{"formula": "PtNiGeSi", "sg": "P2₁/m", "xc": "PBE", "mean density of states in a window of roughly ±0.2 eV centred on E_F [states/eV per atom]": 0.344}
{"formula": "BaSi₆N₈O", "sg": "Imm2", "xc": "HSE06@PBE", "calculated widest DOS gap near the Fermi level E_F [eV]": 5.631, "calculated HOMO-LUMO gap [eV]": 5.631}
{"formula": "PbSnSSe", "sg": "R3m", "case": "(112̄0) surface plane, 4.2 Å film", "xc": "HSE06", "calculated band gap [eV]": 1.91}
{"formula": "GeSi₂O₆", "sg": "C2/c", "xc": "MACE-MPA-0 (machine-learned potential)", "volume per atom [Å³ per atom]": 11.3}
{"formula": "SiSn", "sg": "Imm2", "case": "neutral silicon antisite on the tin site (site 2 of 3), 30-atom cell, Si-rich", "xc": "vdW-DF-C09", "remark": "doubtful: it includes the strain energy of another functional's geometry", "E_form [eV]": 0.16}
{"formula": "indium monotelluride (InTe)", "sg": "P6₃/mmc", "experiment": "InTe (I4/mcm): formation enthalpy = -17.2 kcal/mol (298 K)", "xc": "MACE-MPA-0+D3(BJ) (machine-learned potential)", "ΔE_f [eV atom⁻¹]": -0.27}
{"formula": "AlBNP", "sg": "P3m1", "case": "(11-20) surface, 6.3 Å film", "xc": "PBE", "E_surf [J m⁻²]": 1.23}
{"formula": "Pt", "sg": "Fm-3m", "xc": "LAK", "mean density of states in a window of roughly ±0.4 eV centred on E_F [states/eV per atom]": 1.492}
{"formula": "Bi₂TeSe", "sg": "P3m1", "case": "iodine dopant on a selenium site (site 1 of 3), 1 in 9", "xc": "PBE+D3(BJ)", "lattice parameter a [Å]": 4.360, "c-axis length [Å]": 23.23, "average bond length at the dopant site (3 nearest neighbors) [Å]": 3.228, "volume change per atom [%]": 2.308}
{"formula": "rock-salt PbSe", "sg": "Fm-3m", "case": "(110) surface, 6.4 Å film", "xc": "r²SCAN", "work function Φ [eV]": 4.33}
{"formula": "corundum-type indium oxide", "sg": "R3̄c", "case": "(0001) surface plane, 9.7 Å film", "experiment": "In2O3 (Ia-3): ionisation energy = 8.15 eV", "xc": "r2SCAN+D4", "ionization potential (IP) [eV]": 6.79}
{"formula": "CoNi₄Al₂Si₃", "sg": "Amm2", "xc": "PBEsol", "density [g/cm^3]": 6.489, "average distance from each atom to its closest neighbor [Å]": 2.394, "lattice parameter a [Å]": 2.811, "cell length b [Å]": 3.973, "c-axis length [Å]": 19.79, "average bond length from Al to its 8 closest atoms [Å]": 2.459}
{"formula": "Cd₃HgTe₄", "sg": "Cm", "xc": "PBEsol", "shortest nearest-neighbor distance [Å]": 2.815}
{"formula": "TaNb₃CN₃", "sg": "P4mm", "xc": "PBEsol", "mean density of states in a window of roughly ±0.4 eV centred on E_F [states/eV per atom]": 0.406}
{"formula": "In2GaAl3N6", "sg": "Cm", "case": "O substituting for N (next to 3 Al and 1 In), 1 in 18", "xc": "r2SCAN+D4", "remark": "doubtful: it includes the strain energy of another functional's geometry", "substitution energy E_sub [eV]": -1.18}
{"formula": "L12 ZrIr₃", "sg": "Pm3̄m", "case": "(111) surface plane, 6.9 Å film", "xc": "BLYP", "remark": "doubtful: it includes the strain energy of another functional's geometry", "E_surf [J m⁻²]": 2.00}
{"formula": "AuAg", "sg": "P6̄m2", "case": "(112̄0) surface plane, 8.7 Å film", "xc": "PBEsol+D3(BJ)", "mean density of states in a window of roughly ±0.2 eV centred on E_F [states/eV per atom]": 0.358}
{"formula": "KNaLi6Pb2O8", "sg": "P1", "case": "neutral Pb vacancy (site 1 of 2), 36-atom cell", "xc": "B3LYP", "calculated widest DOS gap near the Fermi level E_F [eV]": 2.096, "calculated HOMO-LUMO gap [eV]": 2.096, "total magnetic moment per cell [μ_B]": 4, "maximum atom-resolved spin moment [μ_B]": 0.771}
{"formula": "In₂Ga₂As₂BiSb", "sg": "Pm", "xc": "HSEsol", "remark": "doubtful: it includes the strain energy of another functional's geometry", "formation energy referenced to the R3m phases of InGaAsBi and InGaAsSb [meV atom⁻¹]": 3.575}
{"formula": "In₂SeS", "sg": "R3m", "case": "2D sheet, 4 layers", "xc": "LDA", "average electron effective mass [m₀]": 0.15}
{"formula": "CoFe", "sg": "P-6m2", "case": "(11-20) surface, 7.5 Å film", "xc": "PBE", "remark": "not the ground state", "work function Φ [eV]": 4.09}
{"formula": "Mg₂AlN₂I", "sg": "I4̄m2", "case": "neutral nitrogen monovacancy, 30-atom cell", "xc": "r²SCAN", "total magnetic moment per cell [μ_B]": 1, "maximum atom-resolved spin moment [μ_B]": 0.104}
{"formula": "SnSi₉C₂", "sg": "Cm", "case": "neutral carbon monovacancy (next to 4 Si), 36-atom cell, from the pure elements", "xc": "PBEsol", "E_form [eV]": 0.50}
{"formula": "L10 TiGa", "sg": "P4/mmm", "case": "neutral interstitial oxygen atom, 32-atom cell", "xc": "PBEsol", "mean density of states in a window of roughly ±0.4 eV centred on E_F [states/eV per atom]": 0.675}